First-principles data

compound & space group & case & method & mean separation of the defect's carbon atom from 3 neighbouring nitrogen atoms [Å] & mean separation of the defect's oxygen atom from 3 neighbouring boron atoms [Å] & net spin magnetic moment [Bohr magnetons] \\
\hline
BN & F$\bar{4}$3m, #216 & C$_{\mathrm{B}}$–O$_{\mathrm{N}}$ center, charge +1, C3v symmetry & r²SCAN & 1.449 & 1.534 & 1 \\